First-principles data

| formula | system | method | remark | result |
|---|---|---|---|---|
| gas-phase reaction Ru(PF3)5 → Ru(PF3)4 + PF3 | - | CCSD(T)//PBE0-D3(BJ) | the same calculation in ωB97M-V missed its lab check | enthalpy change for the reaction at 298 K 179.4 kJ/mol |
| gas-phase reaction PdCp(allyl) + HF → Pd(allyl)F + CpH | - | CCSD(T)//PBE0-D3(BJ) | not checked against measurements | ΔH(298 K) of reaction 117.6 kJ/mol |
| gas-phase reaction InCl2(NHEt) → InCl2(NH2) + C2H4 | - | CCSD(T)//PBE0-D3(BJ) | not checked against measurements | ΔH(298 K) of reaction 62.5 kJ/mol |
| gas-phase reaction Hf(OMe)4 + NH3 → Hf(NH2)(OMe)3 + MeOH | - | CCSD(T)//PBE0-D3(BJ) | not checked against measurements | ΔH(298 K) of reaction 77.4 kJ/mol |
| the gas-phase reaction ZrCl3(NEtMe) → ZrHCl3 + MeN=CHMe | - | r²SCAN-D4//PBE0-D3(BJ) | not checked against measurements | ΔH(298 K) of reaction 220.6 kJ/mol |
| gas-phase oxidative addition Pt(CH3)2(cod) + SiH2Cl2 → PtH(SiHCl2)(CH3)2(cod) | cod: 1,5-cyclooctadiene | ωB97M-V//ωB97X-D3(BJ) | this method missed its lab check on transition metals' reaction enthalpies | molar reaction enthalpy ΔrH at T = 298 K -26.4 kJ/mol; ΔG of reaction at 100 °C and 1 bar 42.9 kJ/mol; ΔG of reaction at 200 °C and 1 bar 62.2 kJ/mol; ΔG of reaction at 300 °C and 1 bar 81.4 kJ/mol; ΔG of reaction at 400 °C and 1 bar 100.5 kJ/mol |
| gas-phase formation of MoHBr3 and SiH3SiH2Br from MoBr4 and Si2H6 via ligand exchange | - | PW6B95-D3(BJ)//ωB97X-D3(BJ) | not checked against measurements | molar reaction enthalpy ΔrH at T = 298 K 39.6 kJ/mol |
| the gas-phase protolysis Pt(acac)2 + HCl → Pt(acac)Cl + Hacac | Hacac: acetylacetone (enol), acac: acetylacetonate | ωB97M-V//ωB97X-D3(BJ) | this method missed its lab check on transition metals' reaction enthalpies | molar reaction enthalpy ΔrH at T = 298 K 105.5 kJ/mol; ΔG of reaction at 100 °C and 1 bar 71.7 kJ/mol; ΔG of reaction at 200 °C and 1 bar 62.5 kJ/mol; ΔG of reaction at 300 °C and 1 bar 53.3 kJ/mol; ΔG of reaction at 400 °C and 1 bar 44.3 kJ/mol |
| gas-phase reaction ZnBr2 + H2S → ZnBr(SH) + HBr | - | ωB97M-V//PBE0-D3(BJ) | not checked against measurements | ΔH(298 K) of reaction 46.4 kJ/mol; reaction Gibbs free energy at 298 K and 1 bar 43 kJ/mol; reaction Gibbs free energy at 500 K and 1 bar 40 kJ/mol; reaction Gibbs free energy at 700 K and 1 bar 37 kJ/mol |
| gas-phase insertion reaction of GeH2 with SiH4 giving GeH3SiH3 | - | r²SCAN-D4//ωB97X-D3(BJ) | - | molar reaction enthalpy ΔrH at T = 298 K -192.7 kJ/mol |
| gas-phase formation of MoH(O)F3 and BH2F from MoOF4 and BH3 via ligand exchange | - | ωB97M-V//ωB97X-D3(BJ) | not checked against measurements | molar reaction enthalpy ΔrH at T = 298 K -41.8 kJ/mol; ΔG of reaction at 100 °C and 1 bar -52.9 kJ/mol; ΔG of reaction at 200 °C and 1 bar -55.8 kJ/mol; ΔG of reaction at 300 °C and 1 bar -58.6 kJ/mol; ΔG of reaction at 400 °C and 1 bar -61.3 kJ/mol |
| gas-phase reaction SiH2F2 → SiF2 + H2 | - | ωB97M-V//PBE0-D3(BJ) | not checked against measurements | enthalpy change for the reaction at 298 K 130.2 kJ/mol |
| gas-phase reaction AlH(CH3)2 → Al(CH3) + CH4 | - | rev-vdW-DF2//PBE0-D3(BJ) | not checked against measurements | enthalpy change for the reaction at 298 K 94.6 kJ/mol |
| the gas-phase reaction HCl + Si(O)(OSiH3)2 → SiCl(OH)(OSiH3)2 | second reactant: a molecular model of a silanone, which is an Si=O; surface modeled: silica | CCSD(T)//ωB97X-D3(BJ) | not checked against measurements | molar reaction enthalpy ΔrH at T = 298 K -281.3 kJ/mol |
| WO2Cl + SiH3Cl abstraction channel of the gas-phase WO2Cl2 + SiH3 reaction | - | PBE0-D3(BJ)//ωB97X-D3(BJ) | the same calculation in ωB97M-V missed its lab check on transition metals' reaction enthalpies; strong spin-orbit coupling is left out | molar reaction enthalpy ΔrH at T = 298 K -2.3 kJ/mol |
| gas-phase reaction Si(CH3)3(OCH3) + Si(OCH3)(OSiH3)3 → Si(CH3)3(OSi(OSiH3)3) + CH3OCH3 | second reactant: a molecular model of a methoxy group; surface modeled: silica | ωB97M-V//ωB97X-D3(BJ) | not checked against measurements | molar reaction enthalpy ΔrH at T = 298 K -41.8 kJ/mol; ΔG of reaction at 100 °C and 1 bar -25.8 kJ/mol; ΔG of reaction at 200 °C and 1 bar -21.8 kJ/mol; ΔG of reaction at 300 °C and 1 bar -17.9 kJ/mol; ΔG of reaction at 400 °C and 1 bar -14.0 kJ/mol |